Computed values

Formula & Symmetry & Case & Functional & Calculated bandgap energy [eV] \\
\hline
Pb$_{2}$Al$_{4}$PtSc$_{2}$ & I4/mmm, no. 139 & - & GGA-PBEsol & 0.00 \\
Al$_{3}$In$_{4}$P$_{6}$Sb & R3m, no. 160 & in the unit cell of In$_{4}$Al$_{3}$As$_{6}$Sb & HSE & 0.69 \\
Al4GeO4 & Cmc21 & - & r²SCAN & 3.05 \\
Ge$_{5}$CdSe$_{4}$Te$_{2}$ & Pmm2, no. 25 & - & r²SCAN & 0.00 \\
Sc4CoPd2Zn & R-3m & - & HISS+SOC & 0.00 \\
Nb$_{4}$TaN$_{5}$ & R$\bar{3}$m, no. 166 & 6 GPa & rev-vdW-DF2 & 0.00 \\
Sr$_6$LiMgIn$_4$ intermetallic & C2/m, no. 12 & under uniaxial strain of -1.5% in the [100] direction & HSE & 0.00 \\
In4NPAs2 & P3m1 & - & MVS & 0.00 \\
Ta2TiVC3 & Cm & - & LDA & 0.00 \\
Hg$_{2}$Cd$_{2}$MgTe$_{5}$ & C2/m, no. 12 & - & OFR2 & 0.00 \\
Rb2LiAuH6 & I4/mmm & +1% uniaxial strain along [100] & GLLB-SC & 5.15 \\
PdFeBaP$_{2}$ & F222, no. 22 & in the unit cell of BaFeNiP$_{2}$ & optB88-vdW & 0.00 \\